DFT results

| compound | symmetry | case | functional | remark | result |
|---|---|---|---|---|---|
| Ba2Sc2P2C | I4/mmm | - | DFT-LDA | - | N(E) within ~0.2 eV of EF 0.086 states/eV per atom |
| CaLiScIn | F-43m | - | HSE06 hybrid DFT | - | N(E) within ~0.2 eV of EF 0.537 states/eV per atom; mean Fermi velocity ⟨vF⟩ 4.130 10⁵ m/s; modulus of rigidity (Hill average) 30.19 GPa; VRH Young's modulus 73.21 GPa; elastic stiffness constant C11 67.82 GPa; elastic stiffness constant C12 29.70 GPa |
| TiPdAu2 | Pmmn | - | SCAN | - | N(E) within ~0.2 eV of EF 0.547 states/eV per atom |
| Ta4AuIn3 | P4/mmm | - | HSE06 hybrid DFT | - | N(E) within ~0.2 eV of EF 0.421 states/eV per atom |
| Ti6AlSn | P4/mmm | - | optB88-vdW | - | N(E) within ~0.2 eV of EF 1.146 states/eV per atom |
| Pd3Zn | Pm-3m | - | mTASK | doubtful | N(E) within ~0.2 eV of EF 0.851 states/eV per atom; mean Fermi velocity ⟨vF⟩ 3.617 10⁵ m/s |
| CuC2N2Te2 | P-1 | - | r2SCAN+D3(BJ) | - | N(E) within ~0.2 eV of EF 0.113 states/eV per atom |
| Sc2Zn | Cmcm | - | HSE06 hybrid DFT | - | N(E) within ~0.2 eV of EF 0.742 states/eV per atom |
| TiPtHg | P4/nmm | +3.6% [100]/[001] shear strain | r2SCAN meta-GGA | - | N(E) within ~0.2 eV of EF 0.779 states/eV per atom; strain energy per atom 2.182 meV/atom; σ_shear 1.162 GPa |
| ScPtCuIn | F-43m | lattice parameters set to ScPtPdIn values | HSE12 | - | N(E) within ~0.2 eV of EF 0.375 states/eV per atom; mean Fermi velocity ⟨vF⟩ 7.436 10⁵ m/s |
| MgCrTeO6 | P312 | - | r2SCAN meta-GGA | - | N(E) within ~0.2 eV of EF 0.247 states/eV per atom; spin polarization around the Fermi energy 100 %; maximum site-projected spin moment 1.871 μB |
| Cd2Fe3Si | R-3m | +1.6% biaxial strain in the (0001) plane | DFT-LDA | - | N(E) within ~0.2 eV of EF 0.811 states/eV per atom; spin polarization around the Fermi energy -53.08 %; maximum site-projected spin moment 1.791 μB; direction-averaged in-plane stress σip (positive for tension) 4.316 GPa |
| Zr4PtCu | Cmmm | - | r2SCAN meta-GGA | - | N(E) within ~0.2 eV of EF 0.704 states/eV per atom |
| Co3Cd2B2 | Cmmm | - | r2SCAN+rVV10 | - | N(E) within ~0.2 eV of EF 0.286 states/eV per atom; spin polarization around the Fermi energy -18.24 %; maximum site-projected spin moment 1.882 μB |
| Ta5Pb | Cmmm | - | r2SCAN meta-GGA | - | N(E) within ~0.2 eV of EF 0.645 states/eV per atom |
| Sc2Rh3In2 | R-3m | - | r2SCAN+SOC | - | N(E) within ~0.2 eV of EF 0.482 states/eV per atom |
| Co2NiGa | F-43m | - | PBEsol+SOC | - | N(E) within ~0.2 eV of EF 1.594 states/eV per atom; maximum site-projected spin moment 1.553 μB; largest orbital moment magnitude on any atom 0.114 μB |
| TiCd2 | P6/mmm | - | DFT-LDA | - | N(E) within ~0.2 eV of EF 0.940 states/eV per atom; mean Fermi velocity ⟨vF⟩ 2.961 10⁵ m/s; maximum site-projected spin moment 0.000 μB |
| Ti4GeC2Sb | P-6m2 | - | HSE06 hybrid DFT | - | N(E) within ~0.2 eV of EF 0.437 states/eV per atom |
| LaRu2SiAs | I4mm | +1% (001) biaxial strain | WC | - | N(E) within ~0.2 eV of EF 0.442 states/eV per atom |
| CrTiSi2C4 | P3m1 | - | r2SCAN meta-GGA | - | N(E) within ~0.2 eV of EF 0.105 states/eV per atom; spin polarization around the Fermi energy 90.94 %; maximum site-projected spin moment 1.871 μB |
| VTaSi | P4/nmm | on the lattice of HfTaSi | HSE06 hybrid DFT | - | N(E) within ~0.2 eV of EF 0.594 states/eV per atom |
| Ta3W4Mo | Pmm2 | - | HSE06 hybrid DFT | - | N(E) within ~0.2 eV of EF 0.640 states/eV per atom |
| Sr2PdCu | R3m | -2% (11-20) biaxial strain | r2SCAN meta-GGA | - | N(E) within ~0.2 eV of EF 0.642 states/eV per atom; mean Fermi velocity ⟨vF⟩ 4.873 10⁵ m/s; strain energy per atom 4.007 meV/atom; direction-averaged in-plane stress σip (positive for tension) -0.984 GPa |